With HSE06 ΔSCF on r²SCAN+rVV10 geometries, we obtain for a surface O atom (bonded to H and Hf, and to Al of the adsorbate; level with the adsorbate-free surface's top heavy atom; one of 2 alike) beside intact adsorbed AlMeCl2 on amorphous HfO2 surface at a coverage of 6.7 OH per nm² (coverage 0.84 per nm²) (remark: its lab check passed, but had no case like this; one small patch, and a learned potential made the glass; partly dissociated, with a bond stretched by over 18%) an O 1s binding energy (referenced to the vacuum level of the adsorbate-free surface, calibrated to one measured line) of 537.03 eV and an O 1s relative binding energy (substrate line set to zero) of 2.68 eV.
Calculations on a surface O atom (bonded to H and Si, and to Al of the adsorbate; donating an H bond to O; level with the adsorbate-free surface's top heavy atom) beside intact adsorbed AlMe2Cl on α-quartz SiO2(10-10) carrying 7.6 nm⁻² of vicinal silanols (coverage 0.76 per nm²) with HSE06 ΔSCF on r²SCAN+rVV10 geometries (remark: its lab check passed, but had no case like this) yield an O 1s binding energy (referenced to the vacuum level of the adsorbate-free surface, calibrated to one measured line) of 539.10 eV and an O 1s relative binding energy (substrate line set to zero) of 1.01 eV.